Simulation summary

At the HSE06 on r2SCAN geometries level, an H atom (neighbours Ga at 1.63 Å (which has 3 O), Zn at 1.77 Å (3 O); nearest O at 2.70 and 2.71 Å) at an O vacancy holding one H (charge 0; as H on metal; the missing O was bonded to 2 Ga and 1 Zn; nearest metals Zn at 1.8 Å, Ga at 1.9 Å, Ga at 1.9 Å, Zn at 3.2 Å and In at 3.3 Å) in amorphous InGaZnO4 (remark: not checked against measurements; a learned potential made the glass; it may ionize in a larger cell; this form is never the stable one in HSE06) shows a ¹H isotropic hyperfine parameter a of 89 MHz, a principal hyperfine parameter Aii of ¹H (smallest in magnitude) of 84.0 MHz, a ¹H A-tensor principal value (middle by absolute value) of 87.0 MHz and a ¹H hyperfine interaction along the principal axis of strongest coupling of 95.0 MHz.
According to r2SCAN, an H atom (nearest O at 0.978 and 2.61 Å; its O has Ga at 1.89 Å (which has 4 O), Ga at 2.11 Å (5 O)) at interstitial H (charge 0; as a hydroxyl; nearest metals Ga at 2.4 Å, Ga at 2.6 Å, Ga at 2.6 Å, Ga at 3.2 Å and Ga at 3.2 Å) in amorphous Ga2O3 (remark: not checked against measurements; a learned potential made the glass; this form is never the stable one in HSE06) has a ¹H isotropic hyperfine parameter a of -12 MHz, a principal hyperfine parameter Aii of ¹H (smallest in magnitude) of 7.4 MHz, a ¹H A-tensor principal value (middle by absolute value) of -16.8 MHz and a ¹H hyperfine interaction along the principal axis of strongest coupling of -26.7 MHz.
According to HSE06 on r2SCAN geometries, an H atom (neighbours Ga at 2.06 Å (which has 4 O); nearest O at 2.21 and 2.46 Å; H at 2.20 Å) with the most spin in its sphere at an O vacancy holding two H (charge +1; as two H on metals; the missing O was bonded to 1 In and 3 Ga; nearest metals Ga at 2.1 Å, Ga at 2.3 Å, In at 2.3 Å, Ga at 2.9 Å and In at 3.6 Å) in a-InGaO (In:Ga = 1:5) (remark: a learned potential made the glass; the structure isn't a minimum in HSE06; this form is never the stable one in HSE06) has a ¹H isotropic hyperfine parameter a of 1209 MHz, a principal hyperfine parameter Aii of ¹H (smallest in magnitude) of 1202 MHz, a ¹H A-tensor principal value (middle by absolute value) of 1208 MHz and a ¹H hyperfine interaction along the principal axis of strongest coupling of 1218 MHz.
According to HSE06 on r2SCAN geometries, an H atom (neighbours Zn at 1.69 Å (which has 3 O), Zn at 1.75 Å (4 O); nearest O at 2.57 and 2.82 Å) at an O vacancy holding one H (charge 0; as H on metal; the missing O was bonded to 1 In and 2 Zn; nearest metals In at 1.6 Å, Zn at 2.2 Å, Zn at 2.4 Å, Zn at 3.1 Å and Ga at 3.4 Å) in amorphous In-Ga-Zn oxide (In:Ga:Zn = 1:1:2) (remark: not checked against measurements; a learned potential made the glass; it may ionize in a larger cell; this form is never the stable one in HSE06) has a ¹H isotropic hyperfine parameter a of 9.7 MHz, a principal hyperfine parameter Aii of ¹H (smallest in magnitude) of 8.8 MHz, a ¹H A-tensor principal value (middle by absolute value) of 9.3 MHz and a ¹H hyperfine interaction along the principal axis of strongest coupling of 10.9 MHz.
At the LAK on r2SCAN geometries level, an H atom (neighbours Ga at 1.58 Å (which has 3 O); nearest O at 2.71 and 2.82 Å) at an O vacancy holding two H (charge +1; as one H on metal and a hydroxyl; the missing O was bonded to 2 In and 1 Ga; nearest metals Ga at 1.9 Å, In at 2.4 Å, In at 2.5 Å, Zn at 3.2 Å and Zn at 3.7 Å) in In-Ga-Zn oxide (amorphous, 5:1:6 metal atomic ratio) (remark: not checked against measurements; a learned potential made the glass; this form is never the stable one in HSE06) shows a ¹H isotropic hyperfine parameter a of 36.8 MHz, a principal hyperfine parameter Aii of ¹H (smallest in magnitude) of 31.4 MHz, a ¹H A-tensor principal value (middle by absolute value) of 32.4 MHz and a ¹H hyperfine interaction along the principal axis of strongest coupling of 46.6 MHz.
At the r2SCAN level, an H atom (neighbours Zn at 1.66 Å (which has 4 O), Zn at 1.78 Å (3 O); nearest O at 2.28 and 2.42 Å) at interstitial H (charge 0; as H on metal; nearest metals Zn at 1.7 Å, Zn at 1.8 Å, In at 2.8 Å, Zn at 2.9 Å and Zn at 3.3 Å) in amorphous In-Zn oxide (In:Zn = 1:2) (remark: a learned potential made the glass; the structure isn't a minimum in HSE06; this form is never the stable one in HSE06) shows a ¹H isotropic hyperfine parameter a of 516 MHz, a principal hyperfine parameter Aii of ¹H (smallest in magnitude) of 515 MHz, a ¹H A-tensor principal value (middle by absolute value) of 516 MHz and a ¹H hyperfine interaction along the principal axis of strongest coupling of 517 MHz.
According to HSE06 on r2SCAN geometries, an H atom (neighbours Zn at 1.64 Å (which has 3 O); nearest O at 2.26 and 2.38 Å; H at 2.12 Å) with the most spin in its sphere at an O vacancy holding two H (charge +1; as two H on metals; the missing O was bonded to 2 Ga and 2 Zn; nearest metals Ga at 2.0 Å, Zn at 2.0 Å, Zn at 2.3 Å, Ga at 2.4 Å and Ga at 3.3 Å) in a-GaZnO (Ga:Zn = 5:1) (remark: a learned potential made the glass; this form is never the stable one in HSE06) has a ¹H isotropic hyperfine parameter a of 885 MHz, a principal hyperfine parameter Aii of ¹H (smallest in magnitude) of 882 MHz, a ¹H A-tensor principal value (middle by absolute value) of 886 MHz and a ¹H hyperfine interaction along the principal axis of strongest coupling of 888 MHz.
According to LAK on r2SCAN geometries, an H atom (neighbours Zn at 2.05 Å (which has 3 O); nearest O at 2.64 and 2.89 Å; H at 0.764 Å) at an O vacancy holding two H (charge +1; as H2; the missing O was bonded to 2 Ga and 2 Zn; nearest metals Ga at 1.9 Å, Zn at 2.4 Å, Zn at 3.0 Å, Zn at 3.0 Å and Ga at 3.1 Å) in a-GaZnO (Ga:Zn = 1:1) (remark: not checked against measurements; a learned potential made the glass; this form is never the stable one in HSE06) has a ¹H isotropic hyperfine parameter a of -11.6 MHz, a principal hyperfine parameter Aii of ¹H (smallest in magnitude) of 2.5 MHz, a ¹H A-tensor principal value (middle by absolute value) of -18.3 MHz and a ¹H hyperfine interaction along the principal axis of strongest coupling of -18.9 MHz.